C₂₀H₂₂Br₂N₂O₂ [No. 2] by r2SCAN+rVV10 -> electron band mass 2.00 m_e
ordered LiTa₀.₅Nb₀.₅O₃ [No. 146] by r2SCAN -> electron band mass 1.80 m_e
MnCa₂SbO₆ [No. 2] by r2SCAN+U -> electron band mass 1.90 m_e
Tl₃ScP₂O₈ [No. 164] by r2SCAN -> electron band mass 0.65 m_e
AgBiSe₂O₈ [No. 82] by r2SCAN -> electron band mass 0.66 m_e
PtPbH₂F₈ [No. 12] by r2SCAN+rVV10 -> electron band mass 1.90 m_e
InTeSe [No. 14] by r2SCAN+rVV10 -> electron band mass 0.32 m_e
C12H19NO2 [Cc] by r2SCAN+rVV10 -> electron band mass 6.00 m_e
PaLa₂Na₂Se₆ [No. 12] by r2SCAN+rVV10 -> electron band mass 2.60 m_e
BiY₂Na₃Se₆ [No. 12] by r2SCAN+rVV10 -> electron band mass 0.78 m_e
KLi2VCl6 [R-3] by r2SCAN+U+rVV10 -> electron band mass 12.00 m_e
MnKSbI₆ [No. 149] by r2SCAN+U+rVV10 -> electron band mass 1.10 m_e
Na4Pt3O8 [R-3m] by r2SCAN -> electron band mass 1.40 m_e
Cu₃PO₄ [No. 164] by r2SCAN -> electron band mass 0.85 m_e
K2ThW3O12 [R-3m] by r2SCAN -> electron band mass 1.50 m_e
FrReO4 [I41/a] by r2SCAN -> electron band mass 2.90 m_e